Computed values

Formula & Space group & Case & Functional & Remark & Result \\
\hline
incoming H atom adsorbed on Ir(111) with 5.8 I per nm² already on the surface & - & 1.03 nm² cell & RPBE//rev-vdW-DF2 & the same calculation in rev-vdW-DF2 missed its lab check on clean surfaces & formation energy referenced to gas-phase H$_{2}$ -0.31 eV; adsorption energy relative to that on the clean surface (positive = destabilized) 0.07 eV \\
alpha-Al$_{2}$O$_{3}$ & R$\bar{3}$c, no. 167 & arsenic dopant on an aluminum site (As$_\text{Al}$), neutral & DFT (r2SCAN) & - & d_As–O (3 nearest O) 2.02 angstrom; longitudinal force constant Φ$_{L}$(As–O) for the 3 O atoms nearest to As 3.3 eV/Å²; 4th to 6th shortest As–O interatomic distance 2.14 angstrom; k$_{stretch}$(As–O) for the 4th–6th nearest O 1.4 eV/Å² \\
the reaction SiCH3* + H* → CH4* + Si* on Si-terminated NbSi2(10-12) & - & - & rev-vdW-DF2 & this method missed its lab check & activation barrier with respect to the separately adsorbed reactants 2.28 eV \\
reaction AlH3(N(CH3)3)(g) + MoO2Br2(g) → Mo(s) + 1/2 AlBr3(g) + 1/2 AlBr(g) + HCN(g) + 2 CO(g) + 11/2 H2(g) & - & - & r2SCAN+rVV10//rev-vdW-DF2 & this method missed its lab check, putting depositions too far uphill & E$_{elec}$(products) − E$_{elec}$(reactants) 6.07 eV; thermodynamic driving force as ΔG of reaction at 200 °C, each gas at 1 bar 0.22 eV; thermodynamic driving force as ΔG of reaction at 300 °C, each gas at 1 bar -0.78 eV; thermodynamic driving force as ΔG of reaction at 400 °C, each gas at 1 bar -1.79 eV \\
4H-CSi & P6$_{3}$mc, no. 186 & chlorine dopant on a carbon site (Cl$_\text{C}$), on the 2b site with 4 Si neighbours at a mean 1.88 Å & DD-RSH-CAM & - & PL FWHM (300 K, hole capture, initial charge +2) 0.42 eV \\
NH$_{2}$/NH$_{3}$-terminated AlN(0001), with NH$_{2}$ on 3/4 and NH$_{3}$ on 1/4 of the topmost Al atoms & - & reaction N-H* + HfCp(OMe)3 → N-Hf(OMe)3* + CpH (HfCp(OMe)3 = (cyclopentadienyl)trimethoxohafnium), 1.00 nm² cell, gas at 10 Pa & transition-state theory on rev-vdW-DF2//r2SCAN+rVV10 & this method missed its lab check on sticking probabilities; a lower path may exist; the polar slab has an unscreened field; with estimated vibrations & log10 of the net rate per site in s⁻¹ at 150 °C, ignoring competing reactions -19.3; log10 of the net rate per site in s⁻¹ at 250 °C, ignoring competing reactions -16.6; log10 of the net rate per site in s⁻¹ at 350 °C, ignoring competing reactions -14.8; log10 of the net rate per site in s⁻¹ at 450 °C, ignoring competing reactions -13.5 \\
InGaZnO4 & P2/m & Li on Zn's site, Ga and Zn ordered in rows, charge 0, spin 1/2, about C1 symmetry, nucleus: Ga with 4 O at 1.84 to 1.87 Å, 2.66 Å from the atom with the most spin & hybrid DFT (HSE06) & the isotropic part lacks core polarization & gallium-69 hyperfine parameter along the principal axis of weakest coupling -31.5 MHz; ⁶⁹Ga principal hyperfine coupling constant (second largest in magnitude) -31.9 MHz; largest-magnitude principal value of the ⁶⁹Ga hyperfine tensor -32.7 MHz \\
reaction AlH(Me-amd)* → AlH* + Me-amd* on Al-terminated RuAl(100) & - & Me-amd: N,N'-dimethylacetamidinate & rev-vdW-DF2 & this method puts whole depositions too far uphill & surface reaction energy ΔE, each adsorbate in its own cell -0.05 eV \\
O vacancy in the vicinity of the a-InGaZn$_{4}$O$_{7}$/a-HfO$_{2}$ interface & - & 2.7 Å into the amorphous InGaZn4O7 from interface 1, total charge +2, reaction: H in the O vacancy + H on a nearby anion → the vacancy + H2 & r2SCAN + transition-state theory with a kT/h prefactor & one path at one site in one model; not checked against measurements & base-10 logarithm of the zero-point-corrected forward rate in s⁻¹ at 125 °C 6.7; base-10 logarithm of the zero-point-corrected forward rate in s⁻¹ at 400 °C 9.5; log10 of the backward rate constant in s⁻¹, including ZPE correction, at 125 °C 10.9; log10 of the backward rate constant in s⁻¹, including ZPE correction, at 400 °C 12.0 \\
H$_{3}$PO$_{4}$-mediated Si–O bond scission in the SiO$_{2}$ model cluster SiF$_{3}$-OSiH$_{3}$ in water & - & 3 further explicit waters, etchant at 1 mol/L, associative path & LC-ωPBE-D3(BJ)/SMD//B3LYP-D4 & this method missed its lab check & reactant-complex free energy at 25 °C, referenced to the free reactants 29.3 kJ/mol; relative free energy ΔG of the adduct IM1 at 25 °C (separated reactants taken as zero) 14.6 kJ/mol; free energy of the second transition state (formation of the Si–O bond) relative to the isolated reactants at 25 °C 26.6 kJ/mol; Gibbs free energy of the second intermediate (adduct) relative to the separated reactants at 25 °C 12.0 kJ/mol; Gibbs free energy of the third intermediate (adduct) relative to the separated reactants at 25 °C 18.2 kJ/mol; ΔG(separated reactants → TS4) at 25 °C (H transfer with Si–O bond breaking) 48.5 kJ/mol \\
dried a-SiO$_{2}$ with strained, exposed Si atoms and 1.4 free OH groups per nm² & - & surface O atom (bonded to H and Si; 0.8 Å below the adsorbate-free surface's top heavy atom) beside reacted hexafluoroacetylacetone (enol) (split into C5HF6O2 (on Si) and H (on O)), coverage 0.69 per nm² & r2SCAN ΔSCF on r2SCAN+rVV10 geometries & its lab check passed, but had no case like this; one small patch, and a learned potential made the glass; the surface is metastable, as it has a lower form; other products may be lower & O 1s core-level binding energy (CLBE, from the surface's pre-adsorption vacuum level, aligned to one measured peak) 538.28 eV; O 1s core-level shift with respect to the substrate line 0.11 eV; initial-state contribution to the substrate-referenced oxygen 1s binding-energy shift -0.42 eV; O 1s core-level shift from the substrate line (final-state part only) 0.53 eV \\
water-solvated anion C$_{2}$H$_{4}$NO$_{2}$⁻ & - & singlet, protonated at amide N; ligand, in any protonation state: acetohydroxamate & B3LYP-D4/C-PCM with 12 explicit outer waters & - & average number of H-bonds donated to outer-shell waters 0.7; ⟨n$_{HB}$⟩ accepted from outer-shell waters 5.7 \\
amorphous AlF3 & - & ligand transfer F* + SiCl2(CH3)2 → Cl* + SiFCl(CH3)2, which hands Cl to a top Al atom (originally bonded to 5 F), 1.39 nm² cell & transition-state theory on RPBE//r2SCAN+rVV10 & r2SCAN+rVV10 missed its lab check on barriers; a higher saddle may lie on the way; one site of one small amorphous model; the barrier may be largely the molecule's release from another site & log10 r (r in s⁻¹ per free site) from the gas phase at 1 Torr, 150 °C -13.1; log10 r (r in s⁻¹ per free site) from the gas phase at 1 Torr, 250 °C -10.6; log10 r (r in s⁻¹ per free site) from the gas phase at 1 Torr, 350 °C -8.8; log10 k (k in s⁻¹) at 150 °C, starting from the adsorbed state -2.5; log10 k (k in s⁻¹) at 250 °C, starting from the adsorbed state 0.3; log10 k (k in s⁻¹) at 350 °C, starting from the adsorbed state 2.1 \\
the gas-phase ion-pair formation e⁻ + MoBr4 → MoBr3⁺ + Br⁻ + e⁻ & - & - & PBE0-D3(BJ)//ωB97X-D3(BJ) & not checked against measurements & thermochemical onset at 0 K 8.27 eV \\
B1-phase AlN with Ca occupying 4.17% and Ta occupying 2.08% of cation sites & - & stress-free, one quasi-random Al45Ca2TaN48 cell & HSE06 on r2SCAN+rVV10 geometries & this method missed its lab check & calculated VBM–CBM gap (counting any defect levels) 3.3 eV \\
the gas-phase protolysis WCl5 + CH3OH → W(CH3O)Cl4 + HCl & - & - & ωB97X-D3(BJ) & - & ΔS‡(298 K, 1 bar) relative to separated reactants on the doublet surface -160.7 J/(mol K); zero-point energy correction to the activation enthalpy from separated reactants (doublet pathway) -8.3 kJ/mol \\
β-N$_{4}$Si$_{3}$ & - & zinc dopant on a silicon site (Zn$_\text{Si}$), charge -2, atom: N with 2 Si at 1.65 Å and 1 Zn at 1.93 Å, 1.9 Å from the defect & PBEsol ΔSCF on r2SCAN geometries & such values missed their lab check & N 1s core-level shift relative to the same site in the perfect crystal -2.35 eV; N 1s core-level binding energy shift relative to the average over N sites in the perfect crystal -2.26 eV \\
reaction W(Cp)* + O* → W(cyclo[CCHCHCHCH])* + OH* on W(110) & - & - & rev-vdW-DF2 & this method missed its lab check & activation barrier with respect to the separately adsorbed reactants 1.42 eV \\
monolayer WSe$_{2}$ capped with amorphous Al$_{2}$O$_{3}$ & - & model's only O atom bonded to two H and one Al in the amorphous Al2O3 in a stack & PBEsol on HSE06+D3(BJ) geometries & atoms' shifts narrowly missed their lab check; one small model of the interface & initial-state contribution to the O 1s binding-energy shift, measured from the mean line inside amorphous Al$_{2}$O$_{3}$ 1.64 eV \\
hydroxylated monoclinic ZrO2(-111), with 4.5 bridging OH per nm² & - & reaction O-[C3H9Si]* + MoCl5 → O-MoCl4* + [C3H9Si]Cl at a full inhibitor layer of (dimethylamino)trimethylsilane (bound by SiMe3(NMe2) + H* → SiC3H9* + C2H7N; 3.0 per nm²), 1.33 nm² cell, gas at 10 Pa & transition-state theory on optB88-vdW//r2SCAN+rVV10 & not checked against measurements; a higher saddle may lie on the way; a surface atom is drawn up, over an unknown barrier; an unconfirmed saddle; other bonds change too; with estimated vibrations & log10 of the net rate per site in s⁻¹ at 250 °C, ignoring competing reactions -2.6; log10 of the net rate per site in s⁻¹ at 400 °C, ignoring competing reactions -2.2; log10 of the net rate per site in s⁻¹ at 550 °C, ignoring competing reactions -1.9 \\
Σ9 (111)/(-1-15)[1-10] asymmetric tilt grain boundary in CsCl-type RhAl & - & - & DFT-PBEsol & not checked against measurements & work of separation 3.40 J m-2 \\
first transition state in the aqueous cleavage of the Si-O bond of Si(OH)3-OGa(OH)2(H2O) (a cluster model of a silicate of Ga) by water (helped by H3PO4) & - & 3 further explicit waters, etchant at 1 mol/L, associative path; at this point: Si-O forms & ωB97M-V/SMD//B3LYP-D4 & - & Si-O WBO (bond to leaving group) 0.75; IAO charge on the central Si atom 1.90 e; leaving O atom charge (IAO) -0.99 e; forming-bond Si–O Wiberg index 0.20 \\
Ag & Fm$\bar{3}$m, no. 225 & isolated [100] nanowire with a diameter of 1.31 nm, made, 32 atoms per repeat & DFT (r2SCAN) & - & electronic density of states at the Fermi energy, N(E$_{F}$) 0.330 states/(eV atom) \\
interstitial H in amorphous In-Ga-Zn oxide (In:Ga:Zn = 2:3:1) & - & mean over samples & HSE06 + transition-state theory with r2SCAN prefactors & a learned potential made the glass; the activation energy is too high, to judge by measurements & log₁₀ D$_{eff}$ (cm² s⁻¹) at 100 °C, accounting for trapping in charge state -1, with the Fermi level at the conduction-band minimum -19.4; log₁₀ D$_{eff}$ (cm² s⁻¹) at 200 °C, accounting for trapping in charge state -1, with the Fermi level at the conduction-band minimum -15.7; log₁₀ D$_{eff}$ (cm² s⁻¹) at 300 °C, accounting for trapping in charge state -1, with the Fermi level at the conduction-band minimum -13.2; log₁₀ D$_{eff}$ (cm² s⁻¹) at 400 °C, accounting for trapping in charge state -1, with the Fermi level at the conduction-band minimum -11.5 \\